First-principles data

* ScSe2 (No. 12): r2SCAN meta-GGA bulk modulus 68 GPa
* Zr2Ni3Ir3 (No. 47): r2SCAN meta-GGA sizes of spin moments (with spin-orbit coupling, Ni) 0.46 μB, sizes of spin moments (with spin-orbit coupling, Ir) 0.19 μB, net spin moment (with spin-orbit coupling) 1.54 μB per formula unit
* NH4Li(H2PO4)2 (P21/c): r²SCAN+rVV10 energy of formation -1.57 eV/atom
* RbAgCdTe2 (No. 119): r²SCAN+rVV10 calculated least direct gap with spin-orbit coupling 1.21 eV
* C18H22N4O6 (P-1): r2SCAN meta-GGA r2SCAN gap without the coupling 3.22 eV
* CaMgGe (No. 129): r2SCAN meta-GGA calculated least direct gap slope with log volume 0.73 eV, hydrostatic bulk modulus 50.0 GPa
* Ti(SeO3)2 (No. 14): r2SCAN meta-GGA electrons per atom (filled shells, Ti 3d) 1.9, band centre from the valence band top (filled shells, Ti 3d) -3.43 eV, electrons per atom (filled shells, Se 4p) 2.0, band centre from the valence band top (filled shells, Se 4p) -4.71 eV, electrons per atom (filled shells, O 2p) 4.9, band centre from the valence band top (filled shells, O 2p) -2.57 eV
* KAg4F7 (No. 8): r2SCAN meta-GGA volume 14.8 Å³/atom